{"formula": "clean W(110) surface", "case": "bis(cyclopentadienyl)dimethylhafnium adsorbed on a full inhibitor layer of aniline (bound by aniline → C6H6N* + ½ H2; 2.0 per nm²), slab cell with a surface area of 1.48 nm²", "xc": "transition-state theory on optB88-vdW//r²SCAN+rVV10", "remark": "not checked against measurements; with estimated vibrations", "Arrhenius parameter E_a of molecular desorption at 250 °C [eV]": 0.91, "log10(k_des/s⁻¹) for molecular desorption at 150 °C": 6.9, "log10(k_des/s⁻¹) for molecular desorption at 250 °C": 9.0, "log10(k_des/s⁻¹) for molecular desorption at 350 °C": 10.4}
{"formula": "ZrO2", "sg": "Pca21", "case": "interstitial Cl", "xc": "r2SCAN", "remark": "this charge state isn't settled", "shortest Cl–Zr separation, defect charge -3 [Å]": 2.41}
{"formula": "Pd6Ca5Ge6", "sg": "No. 229", "case": "crystal structure from r2SCAN", "xc": "LAK", "average Fermi velocity [×10⁵ m/s]": 6.75}
{"formula": "wurtzite Al0.67Sc0.33N doped with 16.7% La on the cation sites", "case": "(0001) film, +2% biaxial strain, one Al24Sc16La8N48 SQS, single-domain", "xc": "r²SCAN+rVV10", "clamped-ion piezoelectric constant e33 [C/m²]": -0.49, "internal-strain contribution to the piezoelectric constant e33 [C/m²]": 2.95, "clamped-ion elastic stiffness constant c33 [GPa]": 313}
{"formula": "the reaction SiFI2* → SiFI* + I* on Si-terminated tetragonal WSi2(112)", "xc": "optB88-vdW//rev-vdW-DF2", "remark": "the same calculation in rev-vdW-DF2 missed its lab check; the surface itself rearranges", "intrinsic activation energy of the surface step, from the adsorbed reactant [eV]": 0.01}
{"formula": "gas-phase reaction Ga(hfac)3 + H2O → Ga(OH)(hfac)2 + Hhfac", "case": "hfac: hexafluoroacetylacetonato", "xc": "ωB97M(2)//PBE0-D3(BJ)", "remark": "not checked against measurements", "heat of reaction at 298 K (ΔH, negative if exothermic) [kJ/mol]": 85.3}
{"formula": "gas-phase dissociation RhCp(CO)(NMe3) → RhCp(NMe3) + CO", "xc": "r²SCAN-D4//ωB97X-D3(BJ)", "remark": "not checked against measurements", "bond dissociation energy at 0 K [eV]": 2.53}
{"formula": "amorphous In-Ga-Zn oxide (In:Ga:Zn = 4:1:1)", "case": "Zn atom (bonded to 4 O; 2.96 Å from the defect) at an O vacancy holding one H (charge +1; as H on metal; the missing O was bonded to 3 In and 1 Zn; nearest metals In at 2.0 Å, In at 2.2 Å, Zn at 2.3 Å, In at 2.4 Å and Zn at 3.2 Å)", "xc": "LAK on r²SCAN geometries", "remark": "such values missed their lab check; a learned potential made the glass", "C_Q(⁶⁷Zn) [MHz]": -15.2}
{"formula": "the gas-phase dissociative electron attachment e⁻ + MgF(NH2) → Mg(NH2) + F⁻", "xc": "PBE0-D3(BJ)//ωB97X-D3(BJ)", "remark": "not checked against measurements", "thermochemical onset at 0 K [eV]": 2.61}
{"formula": "polar orthorhombic (Pca21) HfO2 with Te on 12.5% of the cation sites", "case": "stress-free, one quasi-random Hf28Te4O64 cell, single domain, axis 1 the long one and 3 along the polarization as counted from fluorite", "xc": "r2SCAN", "remark": "not checked against measurements", "piezoelectric charge constant d31 [pm/V]": -4.5, "piezoelectric charge constant d32 [pm/V]": -1.0, "piezoelectric charge constant d15 [pm/V]": -5.6, "piezoelectric charge constant d24 [pm/V]": 6.6}
{"formula": "amorphous Si3N4 surface with 4.3 NH2 and 4.3 NH groups per nm²", "case": "C atom (in C9H10O2Ru; bonded to O and Ru) of reacted RuCpEt(CO)2 (inserted into a surface Si-N bond), θ = 0.86 nm⁻²", "xc": "r²SCAN on r²SCAN+rVV10 geometries", "remark": "one small patch, and a learned potential made the glass; the surface is metastable, as it has a lower form; other products may be lower", "Bader charge on C in the ground state [e]": 0.90, "QTAIM charge of C in the presence of the core hole, including the hole's charge [e]": 0.29, "increase in the adsorbate's Bader electron population with the core hole (an overestimate of the charge transfer)": 0.17}
{"formula": "clean Ru(0001) surface", "case": "C atom (bonded to 2 F and C, and to Ru of the surface; C-F 1.35 to 1.36 Å, C-C 1.44 Å, C-surface Ru 2.07 Å) of intact adsorbed hexafluorobutadiene, θ = 0.99 nm⁻²", "xc": "r²SCAN+rVV10", "height relative to the topmost heavy atom of the surface before adsorption [Å]": 2.2}
{"formula": "gas-phase dissociative ionization e⁻ + Cu(acac)(NH3) → Cu(NH3)⁺ + acac + 2 e⁻", "case": "acac: acetylacetonato", "xc": "ωB97M-V//ωB97X-D3(BJ)", "remark": "not checked against measurements", "thermochemical onset at 0 K [eV]": 9.73}
{"formula": "lone Rh adatom on an Ge-doped Rh(111) surface (1/4 of top-layer sites substituted)", "xc": "transition-state theory on PBEsol", "remark": "not checked against measurements; the added element's arrangement is assumed; the prefactor is assumed, and may be tenfold off", "k_ex per path, adatom ↔ surface atom (T = 25 °C) [s⁻¹]": 3.7e-07, "k_ex per path, adatom ↔ surface atom (T = 100 °C) [s⁻¹]": 0.0023, "k_ex per path, adatom ↔ surface atom (T = 250 °C) [s⁻¹]": 51, "k_ex per path, adatom ↔ surface atom (T = 400 °C) [s⁻¹]": 13000}
{"formula": "gas-phase reaction BBr3 → BBr2 + Br", "xc": "PBE0-D3(BJ)", "interatomic distance from boron to the bromine atom of the leaving ligand in the reactant [Å]": 1.894, "summed Wiberg-Mayer bond order to the departing ligand": 1.24, "compliance-based force constant of the bond that breaks [N/m]": 291, "net Bader charge on the leaving group in the reactant [e]": -0.56, "vertical bond dissociation energy, electronic energy only [kJ/mol]": 426}
{"formula": "net deposition reaction MoCl5 (g) + 13⁄4 SiH3Cl (g) -> MoSi2 (s) + 5⁄4 SiCl4 (g) + 13⁄4 H2 (g) + 13⁄4 HCl (g)", "xc": "r²SCAN+rVV10//rev-vdW-DF2", "remark": "this method missed its lab check, putting depositions too far uphill", "reaction energy from total electronic energies [eV]": -2.65, "free energy change of the reaction at 200 °C, 1 bar of each gas [eV]": -4.35, "free energy change of the reaction at 300 °C, 1 bar of each gas [eV]": -4.67, "free energy change of the reaction at 400 °C, 1 bar of each gas [eV]": -4.99}
{"formula": "amorphous TiO2 with 4.1 OH per 100 Å² of surface", "case": "bis(tert-butylimido)bis(dimethylamido)molybdenum adsorbed, 1.46 nm² slab cell, gas phase at 10 Pa", "xc": "transition-state theory on ωB97M-V//r²SCAN+rVV10", "remark": "not checked against measurements; one patch of a glass that a learned potential made", "log₁₀ of the equilibrium fractional surface coverage of the undissociated molecule at 250 °C, reactions excluded": -2.9}
{"formula": "Pca2₁ ZrO2 with 12.5% Yb on cation sites, compensated by vacancies on 3.12% of O sites", "case": "cell and ions relaxed to zero stress, single Zr28Yb4O62 SQS cell, single-domain state, 1 along the long axis, 3 along P measured from the fluorite phase", "xc": "LDA", "remark": "not checked against measurements; the polar phase is strongly distorted; uncertain, as one strain is very soft; the atoms moved further after the cell was relaxed, which leaves some stress", "piezoelectric charge constant d31 [pm/V]": 15.9, "piezoelectric charge constant d32 [pm/V]": -10.5, "piezoelectric charge constant d15 [pm/V]": 1.4, "piezoelectric charge constant d24 [pm/V]": 26.5}
{"formula": "wurtzite GaN co-doped with Mg (8.33% of cation sites) and Ti (8.33% of cation sites)", "case": "(0001) film, -2% biaxial strain, one Ga40Mg4Ti4N48 SQS, single-domain", "xc": "LDA", "remark": "the same calculation in r2SCAN+rVV10 missed its lab check", "out-of-plane d33,f of a substrate-clamped film [pm/V]": 1.86}
{"formula": "isolated neutral Si–Ni atom pair", "case": "lowest unrestricted SCF solution located", "xc": "scalar-relativistic CCSD(T)", "remark": "unlike r2SCAN's", "net number of unpaired spins at a separation of 0.6 Å": 0.00, "net number of unpaired spins at a separation of 1.3 Å": 0.00}
{"formula": "amorphous Ta2O5 with 4.7 OH per 100 Å² of surface", "case": "reaction SiMe3(NMe2) → SiMe3* + NMe2* (SiMe3(NMe2) = (dimethylamino)trimethylsilane), slab cell with a surface area of 1.27 nm²", "xc": "rev-vdW-DF2//r²SCAN+rVV10", "remark": "not checked against measurements; one patch of a glass that a learned potential made; the slab has a lower form", "reaction energy from the separated reactants to the adsorbed products [eV]": -1.18}
{"formula": "InGaZnO4 quenched into the amorphous state at 3 K ps⁻¹", "case": "In atom (bonded to 6 O at 2.08 to 2.27 Å), non-defective cell, melt-quench realization 7", "xc": "r²SCAN with semicore states", "remark": "such values missed their lab check, which had only other elements; a learned potential made the glass; the sign means little, as η is near 1", "¹¹⁵In quadrupolar coupling constant C_Q [MHz]": -188}
{"formula": "reaction Ti(CH3CH(CH2)CH3)CpCl2* → Ti(CH3C(CH2)CH3)CpCl2* + H* on Al-terminated Al3Ti(110)", "xc": "optB88-vdW//rev-vdW-DF2", "remark": "the same calculation in rev-vdW-DF2 missed its lab check; the barrier may be too low, as DFT didn't follow the whole path", "intrinsic activation energy of the surface step, from the adsorbed reactant [eV]": 0.66}
{"formula": "the aqueous equilibrium [Ni(C2H7NO)(H2O)4]²⁺ ⇌ [Ni(C2H6NO)(H2O)4]⁺ + H⁺", "case": "ligand, in any protonation state: ethanolamine", "xc": "PBE0-D3(BJ)/SMD//B3LYP-D4 with no outer waters and a literature proton hydration energy", "remark": "the same calculation in ωB97M-V/SMD missed its lab check; the method's mean absolute error on like measurements is 4.1 log units", "dissociation constant (pKa, 25 °C)": 12.1}